Calculated properties

Ca2InNSn (P4/mmm); DFT-r2SCAN; colour CIELAB (L*): 80; colour CIELAB (a*): -3; colour CIELAB (b*): 5; colour CIELAB (C*): 6
AgCoZn2 (P4/mmm); DFT-r2SCAN; colour CIELAB (L*): 84; colour CIELAB (a*): -2; colour CIELAB (b*): 10; colour CIELAB (C*): 10
Au2PrSi2 (I4/mmm); DFT-r2SCAN; colour CIELAB (L*): 76; colour CIELAB (a*): 1; colour CIELAB (b*): -1; colour CIELAB (C*): 2
ScCu6Zn6 (Immm); DFT-r2SCAN; colour CIELAB (L*): 86; colour CIELAB (a*): 2; colour CIELAB (b*): 13; colour CIELAB (C*): 13
B2CoNb2 (Immm); DFT-r2SCAN; colour CIELAB (L*): 77; colour CIELAB (a*): -1; colour CIELAB (b*): 4; colour CIELAB (C*): 4
AgInSc (P-62m); DFT-r2SCAN; colour CIELAB (L*): 77; colour CIELAB (a*): 1; colour CIELAB (b*): 7; colour CIELAB (C*): 7
CaGeSn (P3m1); DFT-r2SCAN; colour CIELAB (L*): 77; colour CIELAB (a*): -4; colour CIELAB (b*): -1; colour CIELAB (C*): 4
BNi2 (P-1); DFT-r2SCAN; colour CIELAB (L*): 78; colour CIELAB (a*): 2; colour CIELAB (b*): 4; colour CIELAB (C*): 4
NPb2Sc4 (I4/mmm); DFT-r2SCAN; colour CIELAB (L*): 74; colour CIELAB (a*): 0.00; colour CIELAB (b*): 9; colour CIELAB (C*): 9
Sc3Se6Y2 (C2/m); DFT-r2SCAN; colour CIELAB (L*): 38; colour CIELAB (a*): 5; colour CIELAB (b*): -21; colour CIELAB (C*): 22
PtRhYZn (F-43m); DFT-r2SCAN; colour CIELAB (L*): 79; colour CIELAB (a*): -1; colour CIELAB (b*): 6; colour CIELAB (C*): 6
Fe2Co3Si (Cmmm); DFT-r2SCAN; colour CIELAB (L*): 77; colour CIELAB (a*): 0.00; colour CIELAB (b*): -1; colour CIELAB (C*): 1